Q: What does HSE06 ΔSCF on r2SCAN geometries give for an In atom (neighbours O at 2.03, 2.10, 2.13 and 2.18 Å; H at 1.94 Å; nearest metal In at 3.21 Å; 1.94 Å from the defect) at an O vacancy holding one H (charge -1; as H on metal; the missing O was bonded to 3 In and 1 Zn; nearest metals In at 1.7 Å, Zn at 2.0 Å, In at 2.5 Å, In at 2.7 Å and In at 2.8 Å) in amorphous InGaZnO4 with a low mass density of 5.53 g cm⁻³ (remark: not checked against measurements; a learned potential made the glass; it may ionize in a larger cell; metals trap two of the electrons, and in HSE06 such forms are almost never as stable as charge +1; without the cell's charged background, about 0.2 eV higher per unit of positive charge)?
A: The In 3d BE shift vs. mean In BE of the defect-free film is -0.20 eV.

Q: What does HSE06 ΔSCF on r2SCAN geometries give for an In atom (neighbours O at 2.07, 2.10, 2.13, 2.15 and 2.38 Å; nearest metal Ga at 3.10 Å) in amorphous In-Ga-Zn-O (In:Ga:Zn = 1:1:2) (non-defective cell, melt-quench realization 3) (remark: not checked against measurements; a learned potential made the glass)?
A: The In 3d BE shift vs. mean In BE of the defect-free film is 0.12 eV.

Q: What does HSE06 ΔSCF on r2SCAN geometries give for an In atom (with a share of the trapped electrons; neighbours O at 2.09, 2.10, 2.17 and 2.62 Å; nearest metal In at 2.73 Å; 3.89 Å from the defect) at an O vacancy holding one H (charge -1; as H on metal; the missing O was bonded to 1 Ga and 3 Zn; nearest metals Zn at 1.7 Å, Zn at 1.8 Å, Zn at 2.3 Å, Ga at 2.8 Å and In at 3.5 Å) in amorphous In-Ga-Zn-O (In:Ga:Zn = 1:2:1) (remark: not checked against measurements; a learned potential made the glass; metals trap two of the electrons, and in HSE06 such forms are almost never as stable as charge +1; without the cell's charged background, about 0.2 eV higher per unit of positive charge)?
A: The In 3d BE shift vs. mean In BE of the defect-free film is -0.49 eV.

Task: estimate the LAK ΔSCF on r2SCAN geometries result for an In atom (neighbours O at 2.05, 2.13, 2.19, 2.24 and 2.36 Å; H at 1.91 Å; nearest metal Ga at 3.06 Å; 1.91 Å from the defect) at an O vacancy holding two H (charge 0; as two H on metals; the missing O was bonded to 3 In and 1 Zn; nearest metals In at 2.0 Å, In at 2.2 Å, In at 2.3 Å, Zn at 3.1 Å and Ga at 3.6 Å) in amorphous In-Ga-Zn-O (In:Ga:Zn = 2:1:1) (remark: not checked against measurements; a learned potential made the glass).
Answer: In 3d BE shift vs. mean In BE of the defect-free film 0.21 eV

Task: estimate the r2SCAN ΔSCF result for an In atom (neighbours O at 2.13, 2.15, 2.18, 2.18 and 2.36 Å; H at 1.94 Å; nearest metal In at 3.28 Å; 1.94 Å from the defect) at an O vacancy holding one H (charge +1; as H on metal; the missing O was bonded to 4 In; nearest metals In at 2.0 Å, In at 2.1 Å, In at 2.4 Å, In at 2.4 Å and In at 3.7 Å) in amorphous In2O3 (remark: not checked against measurements; a learned potential made the glass; without the cell's charged background, about 0.2 eV higher per unit of positive charge).
Answer: In 3d BE shift vs. mean In BE of the defect-free film 0.15 eV

Task: estimate the LAK ΔSCF on r2SCAN geometries result for an In atom (neighbours O at 2.12, 2.13, 2.15 and 2.22 Å; H at 1.87 Å; nearest metal In at 3.10 Å; 1.87 Å from the defect) at an O vacancy holding one H (charge +1; as H on metal; the missing O was bonded to 2 In and 1 Zn; nearest metals In at 2.0 Å, Zn at 2.1 Å, In at 2.1 Å, Ga at 3.5 Å and In at 3.5 Å) in amorphous In-Ga-Zn-O (In:Ga:Zn = 4:2:3) (remark: not checked against measurements; a learned potential made the glass; without the cell's charged background, about 0.2 eV higher per unit of positive charge).
Answer: In 3d BE shift vs. mean In BE of the defect-free film 0.70 eV

Task: estimate the HSE06 ΔSCF on r2SCAN geometries result for an In atom (neighbours O at 2.06, 2.12, 2.13, 2.17 and 2.51 Å; nearest metal In at 3.12 Å; 2.24 Å from the defect) at an O vacancy (charge +2; the missing O was bonded to 4 In; nearest metals In at 2.2 Å, In at 2.5 Å, In at 2.6 Å, In at 2.6 Å and In at 3.7 Å) in amorphous In-Ga-Zn-O (In:Ga:Zn = 10:1:1) (remark: not checked against measurements; a learned potential made the glass; without the cell's charged background, about 0.2 eV higher per unit of positive charge).
Answer: In 3d BE shift vs. mean In BE of the defect-free film 0.61 eV

Q: What does r2SCAN ΔSCF give for an In atom (neighbours O at 2.03, 2.09, 2.10, 2.16 and 2.37 Å; nearest metal In at 3.09 Å; 2.66 Å from the defect) at interstitial H (charge +1; as a hydroxyl; nearest metals In at 2.6 Å, In at 2.6 Å, In at 2.7 Å, In at 2.8 Å and Zn at 3.5 Å) in amorphous In-Ga-Zn oxide (In:Ga:Zn = 5:1:6) (remark: not checked against measurements; a learned potential made the glass; includes a lasting rearrangement of the glass; without the cell's charged background, about 0.2 eV higher per unit of positive charge)?
A: The In 3d BE shift vs. mean In BE of the defect-free film is 0.26 eV.

Task: estimate the HSE06 ΔSCF on r2SCAN geometries result for an In atom (neighbours O at 2.10, 2.14, 2.17, 2.19, 2.22 and 2.46 Å; nearest metal In at 3.15 Å; 2.83 Å from the defect) at interstitial H (charge +1; as a hydroxyl; nearest metals Ga at 2.5 Å, Ga at 2.6 Å, In at 2.7 Å, In at 2.8 Å and In at 2.9 Å) in amorphous In-Ga oxide (In:Ga = 2:1) (remark: not checked against measurements; a learned potential made the glass; without the cell's charged background, about 0.2 eV higher per unit of positive charge).
Answer: In 3d BE shift vs. mean In BE of the defect-free film 0.37 eV

Task: estimate the LAK ΔSCF on r2SCAN geometries result for an In atom (neighbours O at 2.09, 2.13, 2.18, 2.18 and 2.18 Å; H at 1.87 Å; nearest metal In at 3.13 Å; 1.87 Å from the defect) at an O vacancy holding one H (charge -1; as H on metal; the missing O was bonded to 3 In; nearest metals In at 1.9 Å, In at 2.0 Å, In at 2.4 Å, In at 2.7 Å and Zn at 4.0 Å) in amorphous In-Zn oxide (In:Zn = 5:1) (remark: not checked against measurements; a learned potential made the glass; the structure isn't a minimum in HSE06; it may ionize in a larger cell; metals trap two of the electrons, and in HSE06 such forms are almost never as stable as charge +1; without the cell's charged background, about 0.2 eV higher per unit of positive charge).
Answer: In 3d BE shift vs. mean In BE of the defect-free film -0.69 eV

Task: estimate the HSE06 ΔSCF on r2SCAN geometries result for an In atom (neighbours O at 2.06, 2.10, 2.11, 2.14 and 2.17 Å; nearest metal Zn at 3.03 Å; 2.34 Å from the defect) at an O vacancy (charge +2; the missing O was bonded to 4 In; nearest metals In at 2.3 Å, In at 2.3 Å, In at 2.3 Å, In at 2.5 Å and In at 3.3 Å) in non-crystalline In-Zn oxide of metal composition In:Zn = 1:1 (remark: not checked against measurements; a learned potential made the glass; the structure isn't a minimum in HSE06; includes a lasting rearrangement of the glass; without the cell's charged background, about 0.2 eV higher per unit of positive charge).
Answer: In 3d BE shift vs. mean In BE of the defect-free film -0.26 eV

Q: What does LAK ΔSCF on r2SCAN geometries give for an In atom (with a share of the trapped electrons; neighbours O at 2.16, 2.20, 2.24, 2.25 and 2.30 Å; nearest metal Ga at 2.95 Å; 3.12 Å from the defect) at an O vacancy holding one H (charge -1; as H on metal; the missing O was bonded to 1 In and 2 Ga; nearest metals Ga at 1.9 Å, Ga at 2.0 Å, In at 2.2 Å, In at 3.1 Å and Ga at 3.2 Å) in non-crystalline In-Ga oxide of metal composition In:Ga = 1:1 (remark: not checked against measurements; a learned potential made the glass; it may ionize in a larger cell; metals trap two of the electrons, and in HSE06 such forms are almost never as stable as charge +1; without the cell's charged background, about 0.2 eV higher per unit of positive charge)?
A: The In 3d BE shift vs. mean In BE of the defect-free film is -0.35 eV.

Task: estimate the LAK ΔSCF on r2SCAN geometries result for an In atom (with a share of the trapped electrons; neighbours O at 2.11, 2.15, 2.17 and 2.31 Å; nearest metal In at 2.97 Å; 2.84 Å from the defect) at interstitial H (charge -1; as a hydroxyl; nearest metals In at 2.4 Å, Zn at 2.6 Å, In at 2.8 Å, In at 2.8 Å and In at 3.1 Å) in amorphous In-Ga-Zn-O (In:Ga:Zn = 4:1:1) (remark: not checked against measurements; a learned potential made the glass; metals trap two of the electrons, and in HSE06 such forms are almost never as stable as charge +1; includes a lasting rearrangement of the glass; without the cell's charged background, about 0.2 eV higher per unit of positive charge).
Answer: In 3d BE shift vs. mean In BE of the defect-free film -0.44 eV

Q: What does HSE06 ΔSCF on r2SCAN geometries give for an In atom (with a share of the trapped electrons; neighbours O at 2.08, 2.12, 2.19, 2.20 and 2.34 Å; nearest metal Ga at 3.07 Å; 2.19 Å from the defect) at an O vacancy holding one H (charge -1; as H on metal; the missing O was bonded to 3 In; nearest metals In at 1.5 Å, In at 2.2 Å, Ga at 2.5 Å, In at 2.7 Å and In at 3.5 Å) in amorphous In-Ga-Zn-O (In:Ga:Zn = 3:1:2) (remark: not checked against measurements; a learned potential made the glass; it may ionize in a larger cell; metals trap two of the electrons, and in HSE06 such forms are almost never as stable as charge +1; includes a lasting rearrangement of the glass; without the cell's charged background, about 0.2 eV higher per unit of positive charge)?
A: The In 3d BE shift vs. mean In BE of the defect-free film is -0.23 eV.